DFT results

diamond cubic Si [Fd-3m], Se on Si's site, charge +1, spin 1/2, about Td symmetry, nucleus: Si with 4 Si at 2.34 to 2.36 Å, 2.34 Å from the atom with the most spin, mean of 12 alike by r2SCAN on HSE06 geometries -> net spin on the atom (in its Voronoi cell) 0.006 electrons
gaseous TiCl3(NEtMe), name: trichloro(ethylmethylamido)titanium by r2SCAN-D4//ωB97X-D3(BJ) (remark: not checked against measurements; the ion is at best metastable) -> adiabatic ionization energy 8.40 eV
substitutional Nb impurity at a lattice site 2.2 Å beneath the (110) surface of W by r2SCAN+rVV10 on rescaled rev-vdW-DF2 geometries (remark: the same calculation in rev-vdW-DF2 missed its lab check on pure metals) -> substitution energy (Nb taken from solid Nb, W returned to solid W) -0.39 eV, segregation energy (from the like site 4.4 Å deep, negative if this site is favored) 0.02 eV
bare Cu(111) surface, HfCl4 adsorbed on a full inhibitor layer of pivalic acid (bound by tBuCOOH → C5H9O2* + ½ H2; 3.4 per nm²), supercell area of 1.48 nm² by r2SCAN+rVV10 -> shortest distance from the molecule's Hf to an inhibitor's H 3.10 Å, height of the precursor's Hf above the undisturbed layer's top heavy atom 3.4 Å, net Bader charge of the adsorbed molecule 0.00 e
reaction cyclo[CCCHCHCH]* → CHCHCCCH* on Co/Si-terminated CoSi(100) precovered with 16.2 Si per nm², A = 1.17 nm² by r2SCAN+rVV10//rev-vdW-DF2 (remark: the same calculation in rev-vdW-DF2 missed its lab check on clean surfaces' barriers; the barrier may be far too high, as the path may not begin at the reactant's lowest pose; the surface itself rearranges; the layer rearranges into a lower form than its reference; the layer is metastable; the slab's lower magnetic state isn't used) -> energy of the transition state less that on the clean surface, both relative to the gas 0.43 eV
aluminum nitride (AlN) [P6₃mc], ordered alloy with iron at a site fraction x = 1/8 on the aluminum sublattice, hexagonal wurtzite, P3m1-symmetric Al₇FeN₈ cell with no net charge, stretched along [0001], free of lateral and shear stress by PBEsol -> true tensile stress (at 15% tensile strain) 39.4 GPa, true tensile stress (at 16.6% tensile strain) 40.1 GPa, true tensile stress (at 17.5% tensile strain) 39.7 GPa, true tensile stress (at 18.8% tensile strain) 38.8 GPa, true tensile stress (at 20% tensile strain) 36.2 GPa
gaseous MoCl4(OH), name: tetrachloro(hydroxo)molybdenum by ωB97X-D3(BJ) -> zero-point energy 0.516 eV, lowest harmonic wavenumber 62 cm-1, highest harmonic wavenumber 3828 cm-1
isolated neutral Be–K atom pair, lowest-lying state found, measured from the free-atom dissociation limit by scalar-relativistic Hartree-Fock (remark: not checked against measurements) -> interaction energy (1.3 Å apart) 11.42 eV, interaction energy (1.4 Å apart) 8.600 eV, interaction energy (1.5 Å apart) 6.727 eV, interaction energy (1.6 Å apart) 5.439 eV, interaction energy (1.8 Å apart) 3.823 eV, interaction energy (2 Å apart) 2.813 eV
amorphous SiO2 with 4.1 OH per nm², reaction Ru(chd)(CO)3 → Ru(chd)(CO)2* + CO (Ru(chd)(CO)3 = tricarbonyl(1,3-cyclohexadiene)ruthenium), 1.45 nm² cell, gas at 10 Pa by transition-state theory on r2SCAN+rVV10 (remark: not checked against measurements; one patch of a glass that a learned potential made; the slab has a lower form; with estimated vibrations) -> Arrhenius activation energy of desorption of the gaseous product (250 °C) 0.10 eV, log10 of the prefactor of desorption of the gaseous product in s⁻¹ (250 °C) 13.5, log10 of the rate constant of desorption of the gaseous product in s⁻¹ (250 °C) 12.5
NH* + O* → OH* + N* on Mo(111) by r2SCAN+rVV10//rev-vdW-DF2 (remark: the same calculation in rev-vdW-DF2 missed its lab check) -> activation barrier from the separately adsorbed reactants 0.61 eV
reaction Cu(OH)₂(g) → Cu(OH)(g) + OH(g) by ωB97M-V//ωB97X-D3(BJ) (remark: not checked against measurements; the double hybrid and the other functionals disagree) -> bond dissociation energy at 0 K 2.94 eV
bare Ru(0001) vs. a-SiO₂ (4.1 OH/nm²), initial uptake of bis(ethylbenzene)molybdenum with no inhibitor, precursor partial pressure 10 Pa by transition-state theory on r2SCAN+rVV10 (no better than guessing on published processes) (remark: this method missed its lab check on sticking probabilities; first steps on ideal surfaces, not a film's selectivity; one patch of a glass that a learned potential made; the limits are for a further step that takes 1 s or no time; the slab has a lower form; this approach missed its lab check on selectivity; uptake on Ru(0001) may be too high; uptake on SiO2 is rough) -> lower limit of log10 of the uptake rate on Ru(0001) over that on SiO2 (150 °C) 5.9, lower limit of log10 of the uptake rate on Ru(0001) over that on SiO2 (250 °C) 5.9, lower limit of log10 of the uptake rate on Ru(0001) over that on SiO2 (350 °C) 5.9, upper limit of log10 of the uptake rate on Ru(0001) over that on SiO2 (150 °C) 7.4, upper limit of log10 of the uptake rate on Ru(0001) over that on SiO2 (250 °C) 9.7, upper limit of log10 of the uptake rate on Ru(0001) over that on SiO2 (350 °C) 11.3
ordered In₀.₁₂₅Al₀.₈₇₅N [Cm], point defect Zn_In, ordered phase of the alloy by DD-RSH-CAM (remark: a charge may not be stable; a lower state may be missing; this method missed its lab check on levels) -> zero phonon line (electron capture at charge 0) 3.81 eV, relaxation energy (electron capture at charge 0) 0.84 eV, mean phonon energy (electron capture at charge 0) 67 meV, lower bound on the Huang Rhys factor (electron capture at charge 0) 12.5, classical barrier to nonradiative capture (electron capture at charge 0) 2.62 eV, emission peak if radiative (electron capture at charge 0) 2.97 eV
single rhodium adatom at the B-type step edge, with its triangular microfacet, on ruthenium (0001) by transition-state theory on RPBE with PBEsol's prefactor (remark: the same calculation in r2SCAN+rVV10 missed its lab check on barriers) -> rate per path of descending the step by a hop (25 °C) 420000 s⁻¹, rate per path of descending the step by a hop (100 °C) 9.1e+06 s⁻¹, rate per path of descending the step by a hop (250 °C) 3e+08 s⁻¹, rate per path of descending the step by a hop (400 °C) 2.1e+09 s⁻¹
gas-phase reaction GaCl2(acac) → GaCl2 + acac, acac: acetylacetonato by r2SCAN-D4//PBE0-D3(BJ) (remark: not checked against measurements) -> bond dissociation enthalpy at 298 K 424.1 kJ/mol
hydroxyl-terminated α-Al₂O₃(0001) at a bridging OH coverage of 15.3 nm⁻², Si atom (bonded to 3 Cl and Si) of intact adsorbed Si2Cl6, θ = 0.73 nm⁻² by HSE06 ΔSCF on r2SCAN+rVV10 geometries (remark: not checked against measurements; partly dissociated, with a bond stretched by over 18%; a bond of the surface opens) -> core-level Si 2p3/2 binding-energy shift (relative to Si bonded to 3 Cl and Si in gaseous Si2Cl6) -2.77 eV
InGaZnO₄ in the amorphous phase, O atom (bonded to 3 In; 3.42 Å from the defect) at an O vacancy holding one H (charge +1; as H on metal; the missing O was bonded to 3 In and 1 Zn; nearest metals Zn at 1.8 Å, In at 2.1 Å, In at 2.4 Å, In at 2.5 Å and Ga at 3.6 Å) by r2SCAN (remark: not checked against measurements; a learned potential made the glass; without the cell's charged background, about 0.2 eV higher per unit of positive charge; with the core hole its sign may differ) -> initial-state O 1s binding-energy shift (relative to its element's mean in the defect-free film) -0.32 eV, initial-state O 1s binding-energy shift (relative to the same atom without the defect) 0.10 eV
A-type La₂O₃, point defect Al_La, lowest-energy configuration for each charge state by r2SCAN (remark: not checked against measurements) -> lowest principal value of the elastic dipole (positive if it expands the crystal) (charge 0) -10.6 eV, middle principal value of the elastic dipole (positive if it expands the crystal) (charge 0) -10.6 eV, highest principal value of the elastic dipole (positive if it expands the crystal) (charge 0) 1.2 eV
Ruddlesden-Popper Sr2TiO4 with 2 Zr for Ti in 4 formula units, lowest arrangement found, stress-free, space group P21/c by PBEsol (remark: not checked against measurements) -> lowest zone-center optical phonon (28-atom cell, no LO-TO splitting) 65 cm-1, highest zone-center optical phonon (28-atom cell, no LO-TO splitting) 801 cm-1
β-ZrF₄ (100) surface, reaction Zr(acac)4* → Zr vacancy + Zr(acac)4(g) at a top Zr atom (originally bonded to 6 F), cell area 1.54 nm² by r2SCAN+rVV10 (remark: not checked against measurements; a state may be metastable; crowded by its periodic images) -> desorption energy of the etch product 3.94 eV
unsupported (001) thin film of I41/amd anatase TiO₂ with a thickness of 6 metal-atom layers, 2×2 supercell, 8 H₂O adsorbed on each surface per 57 Å² cell by one-shot HSE06 on r2SCAN+rVV10 orbitals and geometries (remark: not checked against measurements; some molecules are loosely bound and turn easily; sensitive to the arrangement of H; one-shot gaps come out too wide in this compound; the k-mesh can miss a band edge) -> electron affinity (from the bulk band edge, mean of both faces) 3.06 eV
transition state for the gas-phase abstraction reaction WOF₄ + CH₃ → WOF₃ + CH₃F, on the doublet surface by ωB97X-D3(BJ) -> W-F distance (breaking bond) 1.94 Å, W-F Mayer bond order (breaking bond) 0.69, C-F distance (forming bond) 1.92 Å, C-F Mayer bond order (forming bond) 0.26
reaction AlH2(Cp)* → AlH(Cp)* + H* on Al/Ir-terminated IrAl(110) by r2SCAN+rVV10//rev-vdW-DF2 (remark: the same calculation in rev-vdW-DF2 missed its lab check; the saddle has no imaginary mode on a rigid slab) -> energy of the transition state relative to the gas-phase reactant -4.46 eV
gas-phase DEA reaction e⁻ + RhF → Rh + F⁻ by B2GP-PLYP-D3(BJ)//ωB97X-D3(BJ) (remark: not checked against measurements; a ground state's spin is unsure; an atom's spin-orbit lowering may be too small) -> thermochemical threshold energy at 0 K 0.55 eV